Calculated properties

At the LDA level, a (001)-oriented film of cesium iodide (CsI) (thickness ≈ 8 Å) shows an ionization potential of 5.61 eV. At the PBEsol level, a (10-10) slab of wurtzite cadmium oxide (6.3 Å thin film) shows an ionization potential of 5.95 eV. According to LDA, a sheet of brucite MgH2O2 (P-3m1) (3 layers) has an ionization potential of 4.57 eV. According to PBEsol, the (100) surface of SnSiO4 (C2) (10.0 Å film) has an ionization potential of 6.62 eV. According to HSE06@PBE, a (010) slab of orthorhombic calcium fluoride (CaF2) (Pnma) (7.3 Å thin film) has an ionization potential of 9.78 eV. Measurements on CaF2 (Fm-3m) find an ionisation energy of 11.96 eV (printed as work function, counted from valence band top). At the LDA level, a (100) slab of orthorhombic In2AlAs3 (Imm2) (4.2 Å thin film) shows an ionization potential of 5.35 eV. According to HSE06@PBE, a (110) slab of gallium phosphide (GaP) (11.5 Å thin film) has an ionization potential of 5.75 eV. Experimentally, it has an ionisation energy of 5.98 eV (single crystal, (110) face, 1x1 surface). At the r2SCAN level, the (10-10) surface of Mg2SnZn3S3Se3 (P31m) (6.0 Å film) shows an ionization potential of 5.10 eV.